Computed values

LDA run on rock-salt CsCl in Fm-3m (remark: doubtful) finished: reciprocal of the direction-averaged inverse hole effective mass = 1.586 m_e
PBE0 run on ordered W₀.₂₅Mo₀.₇₅Se₀.₅Te₁.₅ in Imm2, +2.25% shear deformation between [001] and [100] (remark: doubtful: the k-points may have missed a band edge, or a crossing of bands) finished: calculated energy gap = 1.70 eV
PBE run on CuAl₂O₂S₂ in Imma, under uniaxial strain of +0.5% in the [010] direction finished: calculated energy gap = 0.00 eV
MACE-MPA-0 (machine-learned potential) run on ordered Ga₀.₅Al₀.₅As₀.₅Sb₀.₅ in R3m, +1.6% isotropic strain within the (0001) plane finished: mean atomic volume = 27.0 Å^3/atom